[PBEsol+D3(BJ)] trigonal BeSrAsH(11-20) surface (P3m1, trigonal), 7.9 Å film: electron affinity = 2.88 eV
[MS-PBEl] monoclinic Al3GaN2P2(010) surface (Cm, monoclinic), 8.6 Å film: electron affinity = 3.53 eV
[hybrid DFT (HSE06)] orthorhombic Hg2CdSSe2(100) surface (Cmc21, orthorhombic), 12.8 Å film: electron affinity = 4.63 eV
[DFT (r2SCAN)] monoclinic CuGeSiP3(010) surface (Cm, monoclinic), 7.5 Å film: electron affinity = 5.14 eV
[SCAN+rVV10] orthorhombic yttrium copper oxide YCuO3(010) surface (Pbcm, orthorhombic), 6.1 Å film: electron affinity = 4.93 eV
[r2SCAN+D3(BJ)-ATM] MgCuP (P63mc), (11-20) surface, 11.8 Å film: electron affinity = 2.81 eV
[DFT (r2SCAN)] HgIn4P4S (R3m), (11-20) surface, 4.2 Å film: electron affinity = 3.58 eV
[DFT (r2SCAN)] rhombohedral Zn2Cd3SeTe4(11-20) surface (R3m, rhombohedral), 8.8 Å film: electron affinity = 3.71 eV
[SCAN] InSbSe3 (Cmc21), sheet, 2 layers: electron affinity = 4.73 eV
[HLE16] monoclinic HfTlS2F(010) surface (P21/m, monoclinic), 5.5 Å film: electron affinity = 5.25 eV
[vdW-DF3-opt1] rhombohedral Zn2HgS2Se(11-20) surface (R3m, rhombohedral), 3.9 Å film: electron affinity = 3.96 eV
[GAM] rhombohedral magnesium cadmium zinc sulfide MgCd2ZnS4(11-20) surface (R3m, rhombohedral), 8.0 Å film: electron affinity = 3.79 eV